An N atom (in a molecule with no bond to the surface; bonded to 3 C; accepting an H bond from O) of intact adsorbed NEt3 on (2×1)-reconstructed Si(100) surface with one Si–OH and one Si–H per dimer, all Si–OH on the same side of the row (surface coverage 0.85 nm⁻²) was studied in PBEsol ΔSCF on r2SCAN+rVV10 geometries (remark: not checked against measurements; the surface is metastable, as it has a lower form), where its core-level N 1s binding-energy shift (relative to N bonded to 3 C in gaseous NEt3) equals -0.09 eV. molybdenum disilicide (MoSi2) (P6222) (C40, [1-100](11-21) shear, all other σ_ij = 0) was studied in DFT-r2SCAN (remark: treated as a metal, though r2SCAN gives it a small gap), where its deformation energy (21% strain in shear) equals 266.4 meV/atom, its deformation energy (22.8% strain in shear) equals 299.8 meV/atom and its deformation energy (24.5% strain in shear) equals 331.2 meV/atom. the Si–N bond-breaking reaction between OH⁻ and SiF2-NH in the Si3N4 model ring SiF2NH(SiH2NH)3 under aqueous conditions (explicit solvation by 3 further H2O, 1 mol dm⁻³ etchant, by an associative mechanism) was studied in ωB97M-V/SMD//B3LYP-D4 (remark: this method missed its lab check; ωB97M-V's Si-N barriers are far below those from measured etch rates), where its electronic part (gas phase) of the Gibbs activation barrier at 25 °C equals 94.6 kJ mol⁻¹, its continuum solvation contribution to the Gibbs energy of activation at 25 °C equals -15.5 kJ mol⁻¹, its ZPE part of the Gibbs barrier (25 °C) equals -13.2 kJ mol⁻¹, its thermal enthalpy correction to ΔG‡ (excluding ZPE) at 25 °C equals 2.1 kJ mol⁻¹ and its activation entropy term −TΔS‡ at 25 °C equals -7.7 kJ mol⁻¹. Within RPBE on r2SCAN geometries, vacancy-mediated Al diffusion in hafnium carbide (HfC) (Fm-3m) (on the C sublattice, in a pair with one C vacancy) (remark: not checked against measurements; activation energies built on it missed their lab check) is found to have a 3D migration barrier of 2.72 eV and a peak energy of the highest impurity–vacancy exchange step, measured from the most strongly bound impurity–vacancy pair of 1.50 eV. gaseous SnMeBr3 (name: tribromo(methyl)tin) was studied in binary-encounter-Bethe (BEB) theory on G0W0 levels//ωB97X-D3(BJ) (remark: this method missed its lab check), where its peak value of the total electron ionisation cross-section Q_ion equals 19.6 Å². a 4-atom Mn cluster on monolayer MoTe2 (unreacted with the surface) was studied in rev-vdW-DF2 (remark: the same calculation in r2SCAN+rVV10 missed its lab check; rests on an intact structure that is metastable against reacting with the surface), where its relative energy of the upright or heaped isomer with respect to the flat-lying isomer equals -0.28 eV. tetragonal (P42/nmc) Hf0.75Zr0.25O2 with Gd on 12.5% of the cation sites and compensating vacancies on 3.12% of the O sites (stress-free, one quasi-random Hf21Zr7Gd4O62 cell) was studied in r2SCAN+rVV10 (remark: this method missed its lab check; nearer to cubic than to tetragonal), where its relative energy with respect to the ferroelectric Pca2_1 phase equals -4.6 meV per formula unit. Within DFT-HSE06, Al on Y's site next to a vacancy of O in cubic Y2O3 (Ia-3) (charge +1, spin 1/2, on the Y site with 6 O at a mean 2.28 Å, about C1 symmetry, nucleus: O with 4 Y at 2.21 to 2.35 Å, 2.21 Å from the atom with the most spin) (remark: the sign means little, as η is near 1) is found to have an oxygen-17 quadrupole coupling constant (QCC) of 0.77 MHz and an EFG asymmetry parameter η of 0.95.